Relaxed structures from a DFT study of interstitial N at the 90° Shockley partial in C (Fd-3m)

They can include metastable forms and reference structures, such as a clean host or a free molecule. Learned potentials proposed many of the starting structures, and made any amorphous part.

The defect in the dipole's cell (C576N, charge +1), relaxed in r2SCAN:
577
Lattice="12.3639 -12.4029 0.0097 13.8274 12.4029 -0.0127 0 0 10.0687" pbc="T T T"
C 12.925 -10.568 0.015
C 14.337 -10.036 0.015
C 14.277 -8.492 0.009
C 11.363 -7.992 0.005
C 11.339 -6.44 0.004
C 12.798 -5.925 0.004
C 12.817 -4.38 0.004
C 14.283 -3.872 0.002
C 22.831 -2.42 0.018
C 9.957 -2.288 0.004
C 14.35 -2.33 0.003
C 2.363 -1.815 0.015
C 11.475 -1.79 0.005
C 15.819 -1.832 0.001
C 15.965 -0.286 0.015
C 24.096 -0.288 0.015
C 2.199 -0.247 0.033
C 11.625 -0.244 0.015
C 17.48 0.198 0.019
C 22.651 0.189 0.031
C 0.712 0.265 0.02
C 4.981 0.317 0.044
C 13.11 0.261 0.006
C 17.674 1.742 0.022
C 13.25 1.806 0.005
C 4.834 1.894 0.003
C 8.997 1.931 0.013
C 14.74 2.314 0.005
C 10.429 2.378 0.002
C 19.263 3.815 -0.005
C 10.485 3.903 -0.002
C 14.815 3.859 0.002
C 11.933 4.396 -0.001
C 16.3 4.364 0.002
C 11.956 5.927 -0.002
C 16.319 5.92 -0.001
C 9.079 6.441 -0.004
C 13.401 6.441 -0.003
C 17.789 6.44 -0.004
C 9.076 7.953 -0.004
C 13.385 7.982 -0.003
C 17.769 8.007 -0.006
C 10.504 8.464 0.006
C 14.823 8.505 -0.003
C 14.76 10.052 -0.001
C 11.861 10.543 0.003
C 8.774 0.448 0.17
C 7.273 0.459 0.839
C 20.536 0.186 0.991
C 6.945 1.946 1.134
C 17.842 -6.434 1.245
C 7.662 -3.816 1.229
C 7.673 -2.233 1.199
C 9.262 -1.74 1.246
C 20.144 1.744 1.194
C 21.61 2.301 1.242
C 8.326 2.477 1.243
C 21.532 3.854 1.247
C 8.346 3.963 1.25
C 5.482 4.462 1.224
C 10.756 -10.583 1.269
C 12.179 -10.048 1.271
C 12.109 -8.503 1.267
C 16.425 -8.467 1.257
C 9.165 -8.005 1.261
C 13.544 -7.981 1.266
C 9.138 -6.441 1.258
C 13.523 -6.441 1.263
C 6.181 -5.943 1.261
C 10.606 -5.92 1.263
C 14.967 -5.928 1.261
C 19.286 -5.949 1.251
C 10.619 -4.363 1.263
C 14.985 -4.397 1.26
C 19.29 -4.444 1.255
C 6.17 -4.35 1.253
C 12.101 -3.859 1.264
C 16.432 -3.907 1.256
C 20.717 -3.937 1.268
C 16.481 -2.382 1.256
C 20.709 -2.407 1.263
C 3.132 -2.322 1.273
C 12.167 -2.314 1.266
C 17.92 -1.942 1.261
C 22.098 -1.881 1.28
C 4.591 -1.762 1.28
C 13.655 -1.809 1.264
C 18.062 -0.419 1.309
C 13.782 -0.263 1.265
C 21.979 -0.314 1.286
C 4.438 -0.198 1.341
C 9.514 -0.189 1.309
C 15.265 0.239 1.261
C 24.764 0.25 1.268
C 2.895 0.293 1.304
C 10.97 0.283 1.281
C 11.099 1.833 1.265
C 15.435 1.784 1.264
C 2.714 1.856 1.267
C 12.563 2.33 1.264
C 16.968 2.277 1.267
C 4.101 2.405 1.256
C 17.03 3.833 1.262
C 12.635 3.872 1.259
C 18.532 4.327 1.258
C 9.784 4.429 1.254
C 14.102 4.38 1.258
C 9.799 5.941 1.254
C 14.126 5.925 1.256
C 18.536 5.918 1.255
C 11.238 6.441 1.257
C 15.587 6.44 1.256
C 11.227 7.965 1.258
C 15.568 7.994 1.255
C 12.652 8.493 1.257
C 17.022 8.526 1.254
C 12.597 10.035 1.257
C 14.008 10.568 1.258
C 13.867 12.14 1.263
C 19.456 -0.238 1.788
C 7.37 -0.158 2.313
C 7.02 -1.699 2.447
C 6.205 2.472 2.43
C 12.93 -10.566 2.533
C 14.339 -10.033 2.533
C 9.921 -8.514 2.525
C 14.277 -8.493 2.526
C 11.368 -7.988 2.526
C 15.7 -7.968 2.521
C 6.922 -6.465 2.519
C 11.342 -6.438 2.523
C 15.684 -6.443 2.519
C 8.395 -5.923 2.515
C 12.798 -5.925 2.523
C 17.121 -5.941 2.511
C 12.816 -4.381 2.522
C 17.129 -4.434 2.516
C 8.396 -4.34 2.507
C 18.569 -3.974 2.518
C 14.279 -3.877 2.521
C 5.434 -3.821 2.518
C 9.891 -3.836 2.522
C 18.566 -2.494 2.526
C 22.825 -2.392 2.524
C 9.941 -2.278 2.528
C 14.343 -2.337 2.521
C 5.392 -2.22 2.511
C 2.356 -1.816 2.528
C 11.467 -1.786 2.531
C 15.803 -1.846 2.52
C 15.916 -0.298 2.52
C 24.088 -0.278 2.522
C 2.195 -0.245 2.541
C 11.616 -0.243 2.547
C 17.365 0.155 2.518
C 22.603 0.233 2.52
C 0.722 0.266 2.529
C 8.821 0.318 2.55
C 13.107 0.261 2.535
C 17.666 1.704 2.519
C 13.25 1.806 2.523
C 22.384 1.795 2.517
C 4.808 1.944 2.523
C 8.964 1.88 2.512
C 19.327 2.158 2.519
C 14.741 2.313 2.519
C 23.823 2.34 2.516
C 10.414 2.355 2.519
C 19.288 3.786 2.513
C 10.476 3.893 2.513
C 14.817 3.859 2.516
C 6.202 3.969 2.466
C 20.772 4.349 2.511
C 11.929 4.39 2.515
C 16.305 4.364 2.514
C 7.632 4.458 2.499
C 11.953 5.923 2.513
C 16.323 5.924 2.512
C 7.638 5.96 2.506
C 9.079 6.448 2.509
C 13.4 6.439 2.513
C 17.799 6.445 2.51
C 9.076 7.962 2.513
C 13.384 7.98 2.513
C 17.781 8.024 2.509
C 10.5 8.478 2.512
C 14.822 8.504 2.513
C 14.758 10.051 2.514
C 11.859 10.553 2.513
C 19.943 -1.986 2.569
C 5.03 0.447 2.696
C 19.506 -0.39 3.159
C 6.52 0.454 3.373
C 7.665 -2.23 3.748
C 18.076 -0.456 3.7
C 6.849 1.935 3.666
C 5.484 4.456 3.746
C 10.757 -10.584 3.793
C 12.179 -10.05 3.793
C 12.109 -8.504 3.788
C 16.423 -8.463 3.785
C 9.165 -8.006 3.784
C 13.544 -7.982 3.786
C 9.138 -6.442 3.778
C 13.523 -6.442 3.783
C 17.843 -6.438 3.767
C 6.18 -5.944 3.776
C 10.607 -5.921 3.781
C 14.966 -5.93 3.78
C 19.285 -5.949 3.776
C 6.17 -4.353 3.773
C 10.62 -4.365 3.78
C 14.983 -4.401 3.781
C 19.29 -4.447 3.782
C 20.723 -3.953 3.782
C 12.103 -3.861 3.782
C 16.427 -3.911 3.779
C 7.658 -3.816 3.765
C 16.472 -2.391 3.784
C 20.721 -2.435 3.807
C 3.122 -2.33 3.779
C 12.171 -2.316 3.784
C 17.899 -1.953 3.779
C 22.102 -1.887 3.769
C 4.559 -1.763 3.776
C 13.658 -1.81 3.783
C 9.223 -1.741 3.807
C 13.79 -0.263 3.787
C 21.979 -0.316 3.752
C 4.288 -0.191 3.84
C 15.27 0.239 3.78
C 24.767 0.25 3.778
C 2.843 0.287 3.809
C 10.92 0.289 3.817
C 20.151 1.725 3.828
C 11.089 1.833 3.784
C 15.437 1.784 3.774
C 2.708 1.86 3.787
C 12.56 2.328 3.779
C 16.97 2.277 3.766
C 21.607 2.3 3.787
C 4.1 2.42 3.784
C 8.29 2.397 3.753
C 17.031 3.833 3.766
C 8.328 3.927 3.759
C 12.634 3.871 3.774
C 21.532 3.852 3.775
C 18.532 4.327 3.766
C 9.774 4.411 3.767
C 14.101 4.379 3.773
C 9.793 5.932 3.767
C 14.126 5.924 3.771
C 18.536 5.918 3.764
C 11.236 6.436 3.768
C 15.586 6.439 3.77
C 11.226 7.963 3.767
C 15.566 7.991 3.769
C 12.652 8.492 3.769
C 17.018 8.522 3.767
C 12.598 10.035 3.77
C 14.011 10.568 3.773
C 13.875 12.14 3.775
C 9.367 -0.194 3.855
C 20.528 0.177 4.003
C 6.428 -0.177 4.827
C 9.911 -8.524 5.047
C 14.277 -8.492 5.046
C 11.362 -7.993 5.046
C 15.701 -7.96 5.041
C 6.919 -6.465 5.038
C 11.338 -6.441 5.042
C 15.687 -6.434 5.038
C 8.393 -5.929 5.033
C 12.797 -5.925 5.042
C 17.128 -5.928 5.031
C 8.399 -4.35 5.024
C 12.816 -4.38 5.042
C 17.144 -4.41 5.036
C 14.282 -3.873 5.04
C 18.593 -3.928 5.043
C 5.402 -3.85 5.032
C 9.895 -3.843 5.037
C 22.834 -2.422 5.027
C 5.343 -2.293 5.024
C 9.958 -2.288 5.04
C 14.348 -2.33 5.042
C 11.475 -1.79 5.041
C 15.816 -1.835 5.038
C 6.796 -1.725 4.959
C 15.971 -0.289 5.02
C 24.096 -0.289 5.029
C 17.497 0.191 5
C 22.65 0.188 5.005
C 13.111 0.26 5.042
C 17.681 1.738 5.005
C 13.25 1.806 5.037
C 22.375 1.76 5.045
C 4.833 1.894 5.039
C 8.996 1.931 5.047
C 19.254 2.227 5.034
C 14.74 2.314 5.032
C 23.812 2.329 5.045
C 10.429 2.378 5.035
C 6.207 2.452 4.963
C 19.265 3.812 5.026
C 10.485 3.903 5.03
C 14.815 3.859 5.03
C 6.197 3.958 4.995
C 20.756 4.347 5.029
C 7.631 4.446 5.015
C 11.933 4.396 5.031
C 16.301 4.364 5.026
C 7.638 5.949 5.021
C 11.956 5.927 5.029
C 16.319 5.92 5.026
C 9.081 6.436 5.024
C 13.402 6.44 5.029
C 17.789 6.44 5.024
C 9.08 7.945 5.029
C 13.386 7.981 5.029
C 17.769 8.007 5.024
C 10.506 8.462 5.019
C 14.824 8.505 5.03
C 14.76 10.052 5.033
C 11.862 10.542 5.024
C 12.925 -10.569 5.056
C 14.337 -10.036 5.053
C 18.629 -2.403 5.051
C 20.081 -1.942 5.096
C 2.363 -1.815 5.05
C 2.199 -0.247 5.073
C 11.626 -0.244 5.052
C 0.711 0.264 5.062
C 4.981 0.317 5.079
C 8.774 0.448 5.205
C 20.427 -0.458 5.364
C 7.273 0.459 5.873
C 21.906 -0.456 6.141
C 7.673 -2.233 6.234
C 6.946 1.945 6.169
C 10.741 -10.594 6.314
C 12.172 -10.055 6.312
C 12.104 -8.508 6.305
C 16.425 -8.468 6.292
C 9.143 -8.034 6.302
C 13.543 -7.982 6.303
C 9.125 -6.454 6.296
C 13.524 -6.44 6.3
C 17.842 -6.436 6.283
C 19.283 -5.953 6.29
C 6.177 -5.941 6.295
C 10.6 -5.929 6.3
C 14.97 -5.923 6.297
C 19.292 -4.451 6.297
C 10.616 -4.367 6.299
C 14.992 -4.388 6.297
C 6.169 -4.349 6.288
C 20.73 -3.983 6.31
C 12.101 -3.861 6.3
C 16.445 -3.887 6.295
C 7.661 -3.815 6.264
C 20.74 -2.5 6.32
C 3.131 -2.322 6.307
C 12.168 -2.313 6.303
C 16.505 -2.35 6.296
C 22.13 -1.952 6.284
C 17.957 -1.867 6.296
C 4.59 -1.762 6.315
C 13.659 -1.806 6.3
C 9.262 -1.74 6.281
C 13.795 -0.262 6.298
C 18.101 -0.317 6.279
C 9.514 -0.189 6.344
C 15.291 0.246 6.288
C 24.724 0.24 6.306
C 2.893 0.292 6.341
C 10.971 0.283 6.317
C 19.896 1.697 6.321
C 11.1 1.833 6.3
C 15.439 1.789 6.285
C 2.714 1.856 6.303
C 21.524 2.204 6.299
C 12.565 2.33 6.297
C 16.956 2.288 6.278
C 4.101 2.404 6.292
C 8.326 2.476 6.277
C 17.022 3.842 6.281
C 21.488 3.81 6.289
C 12.636 3.873 6.292
C 8.347 3.961 6.284
C 9.785 4.425 6.286
C 14.102 4.38 6.29
C 18.518 4.351 6.283
C 5.481 4.461 6.26
C 9.802 5.933 6.285
C 14.126 5.925 6.289
C 18.529 5.927 6.282
C 11.239 6.438 6.286
C 15.586 6.44 6.287
C 11.23 7.961 6.286
C 15.567 7.993 6.288
C 12.652 8.491 6.287
C 17.021 8.525 6.287
C 12.595 10.032 6.287
C 14.005 10.566 6.291
C 13.849 12.135 6.302
C 4.437 -0.199 6.377
C 19.566 0.134 6.363
C 7.37 -0.158 7.347
C 8.387 -5.93 7.549
C 17.127 -5.93 7.546
C 8.393 -4.342 7.541
C 5.391 -2.221 7.546
C 7.019 -1.699 7.481
N 20.038 -0.475 7.546
C 17.433 0.223 7.548
C 22.299 1.718 7.55
C 17.635 1.768 7.548
C 8.965 1.88 7.546
C 19.185 2.274 7.546
C 6.205 2.471 7.465
C 19.24 3.831 7.545
C 10.478 3.893 7.548
C 14.816 3.86 7.55
C 6.202 3.967 7.5
C 20.741 4.338 7.544
C 11.93 4.39 7.55
C 16.3 4.366 7.547
C 7.632 4.454 7.534
C 11.954 5.924 7.548
C 16.32 5.925 7.546
C 7.639 5.952 7.541
C 9.086 6.428 7.545
C 13.4 6.438 7.548
C 17.794 6.45 7.544
C 9.087 7.925 7.546
C 13.384 7.979 7.548
C 17.778 8.025 7.543
C 10.508 8.457 7.546
C 14.821 8.502 7.547
C 14.755 10.049 7.548
C 11.857 10.539 7.547
C 12.926 -10.569 7.568
C 14.337 -10.035 7.568
C 9.894 -8.543 7.559
C 14.278 -8.493 7.56
C 11.355 -8.002 7.56
C 15.702 -7.965 7.555
C 6.914 -6.469 7.553
C 11.334 -6.447 7.557
C 15.689 -6.436 7.553
C 12.797 -5.927 7.557
C 12.817 -4.38 7.557
C 17.144 -4.411 7.55
C 14.286 -3.869 7.555
C 18.583 -3.934 7.552
C 5.432 -3.82 7.552
C 9.888 -3.838 7.557
C 18.619 -2.419 7.553
C 22.842 -2.421 7.556
C 9.941 -2.278 7.562
C 14.355 -2.326 7.556
C 20.033 -1.944 7.554
C 2.353 -1.818 7.563
C 11.468 -1.786 7.565
C 15.825 -1.822 7.553
C 15.959 -0.274 7.552
C 24.015 -0.307 7.557
C 2.189 -0.247 7.575
C 11.62 -0.242 7.581
C 22.422 0.16 7.552
C 0.709 0.263 7.564
C 8.821 0.318 7.584
C 13.117 0.263 7.568
C 13.255 1.807 7.557
C 4.809 1.943 7.557
C 14.745 2.314 7.552
C 23.782 2.301 7.55
C 10.415 2.355 7.554
C 5.03 0.446 7.73
C 6.52 0.454 8.407
C 19.566 0.137 8.726
C 6.849 1.934 8.7
C 10.742 -10.594 8.817
C 12.172 -10.056 8.82
C 12.105 -8.508 8.818
C 16.423 -8.463 8.818
C 9.143 -8.033 8.812
C 13.543 -7.982 8.817
C 9.126 -6.455 8.809
C 13.524 -6.439 8.815
C 17.843 -6.437 8.799
C 6.177 -5.942 8.811
C 10.6 -5.929 8.813
C 14.971 -5.923 8.812
C 19.283 -5.949 8.806
C 6.169 -4.352 8.807
C 10.616 -4.369 8.813
C 14.992 -4.387 8.812
C 19.292 -4.448 8.807
C 20.73 -3.98 8.801
C 12.102 -3.862 8.814
C 16.445 -3.886 8.808
C 7.657 -3.816 8.799
C 20.741 -2.498 8.794
C 3.121 -2.331 8.813
C 12.172 -2.315 8.817
C 16.506 -2.348 8.81
C 7.665 -2.23 8.782
C 22.131 -1.952 8.826
C 17.957 -1.865 8.808
C 4.559 -1.763 8.81
C 13.663 -1.806 8.815
C 9.223 -1.741 8.84
C 13.801 -0.261 8.821
C 18.099 -0.315 8.816
C 15.29 0.246 8.819
C 24.727 0.241 8.809
C 2.843 0.286 8.841
C 19.895 1.7 8.772
C 11.091 1.833 8.819
C 15.438 1.79 8.818
C 2.709 1.859 8.819
C 21.524 2.206 8.797
C 12.562 2.329 8.814
C 16.954 2.291 8.819
C 4.101 2.42 8.817
C 8.291 2.396 8.788
C 17.021 3.844 8.813
C 21.488 3.81 8.801
C 8.329 3.925 8.794
C 12.635 3.872 8.81
C 9.776 4.409 8.805
C 14.102 4.379 8.809
C 18.517 4.352 8.808
C 5.484 4.456 8.779
C 9.795 5.928 8.806
C 14.125 5.924 8.807
C 18.528 5.927 8.805
C 11.236 6.434 8.808
C 15.585 6.438 8.806
C 11.227 7.961 8.809
C 15.565 7.991 8.805
C 12.652 8.49 8.808
C 17.017 8.521 8.803
C 12.595 10.032 8.809
C 14.007 10.566 8.808
C 13.858 12.135 8.805
C 4.288 -0.192 8.873
C 9.368 -0.194 8.889
C 10.921 0.289 8.85
C 21.907 -0.456 8.96
C 20.437 -0.452 9.715
C 6.428 -0.177 9.861
C 20.082 -1.931 10.018
C 6.796 -1.725 9.993
C 6.207 2.452 9.997
C 6.198 3.958 10.028
C 7.631 4.447 10.049
C 9.912 -8.524 10.071
C 15.701 -7.959 10.072
C 6.919 -6.465 10.068
C 15.688 -6.433 10.07
C 8.393 -5.929 10.064
C 17.129 -5.927 10.06
C 8.399 -4.35 10.056
C 17.146 -4.407 10.063
C 18.594 -3.924 10.061
C 5.402 -3.85 10.067
C 9.895 -3.843 10.07
C 18.634 -2.396 10.056
C 5.343 -2.293 10.059
C 22.375 1.76 10.054
C 19.25 2.232 10.057
C 23.812 2.329 10.056
C 20.756 4.348 10.059
C 7.638 5.952 10.053
